First-principles data

According to DFT (PBEsol), β-Sn3N4 (P63/m) has a second-order elastic constant C<sub>44</sub> of 33.78 GPa. According to SevenNet-l3i5 (machine-learned potential), CoAu<sub>2</sub>InBi intermetallic (P3m1) has a second-order elastic constant C<sub>44</sub> of 8.14 GPa, a Poisson's ratio ν<sub>H</sub> in the Hill approximation of 0.393, an isotropic aggregate V<sub>P</sub> of 2.065 km s⁻¹, a shear sound speed (polycrystalline) of 0.867 km s⁻¹ and an elastic-constant Debye temperature T<sub>D</sub> of 102.8 K. According to PET-MAD-S 1.6+D3(BJ) (machine-learned potential), Al<sub>5</sub>P<sub>4</sub>As (R3m) has a second-order elastic constant C<sub>44</sub> of 41.14 GPa. According to PET-OMat-S (machine-learned potential), Al<sub>4</sub>Te<sub>3</sub> (aluminum telluride) (R-3m) has a second-order elastic constant C<sub>44</sub> of 32.40 GPa, a Poisson's ratio ν<sub>H</sub> in the Hill approximation of 0.260, an isotropic aggregate V<sub>P</sub> of 4.082 km s⁻¹, a shear sound speed (polycrystalline) of 2.325 km s⁻¹ and an elastic-constant Debye temperature T<sub>D</sub> of 263.9 K. According to PET-MAD-S 1.6 (machine-learned potential), InGa<sub>3</sub>Al<sub>2</sub>N<sub>6</sub> (indium gallium aluminum nitride) (P3m1) has a second-order elastic constant C<sub>44</sub> of 81.31 GPa. At the MACE-MPA-0 (machine-learned potential) level, Cu<sub>2</sub>InGaO<sub>4</sub> (copper indium gallium oxide) (P-3m1) shows a second-order elastic constant C<sub>44</sub> of 27.30 GPa. According to MACE-MPA-0 (machine-learned potential), Ba<sub>2</sub>TaHfO<sub>6</sub> (barium tantalum hafnium oxide) (P4/mmm) has a second-order elastic constant C<sub>44</sub> of 67.88 GPa, a Poisson's ratio ν<sub>H</sub> in the Hill approximation of 0.281, an isotropic aggregate V<sub>P</sub> of 5.608 km s⁻¹, a shear sound speed (polycrystalline) of 3.096 km s⁻¹ and an elastic-constant Debye temperature T<sub>D</sub> of 420.8 K. According to DFT (PBEsol), Ru<sub>4</sub>SnSi<sub>3</sub> (ruthenium tin silicide) (R3) has a second-order elastic constant C<sub>44</sub> of 100.7 GPa, a Poisson's ratio ν<sub>H</sub> in the Hill approximation of 0.300, an isotropic aggregate V<sub>P</sub> of 6.111 km s⁻¹, a shear sound speed (polycrystalline) of 3.269 km s⁻¹ and an elastic-constant Debye temperature T<sub>D</sub> of 451.3 K.